Simulation summary

[r²SCAN+rVV10] a-SiO_x with x = 1.75 (simulation cell: Si40O70), reaction Si-O + HCl → Si-Cl + H-O of one molecule with one Si-O bond, at one 1.64 Å bond picked for a low product, with the attacked Si bonded to 3 O and 1 Si, and the leaving O to 2 Si at an angle of 139° to the bond, in the product (remark: the glass is a bond-switching model): distance from the attacked Si to the leaving O = 3.52 Å, distance from the attacked Si to the molecule's Cl = 2.05 Å, distance from the molecule's Cl to the transferred H = 2.61 Å, distance from the leaving O to the transferred H = 0.96 Å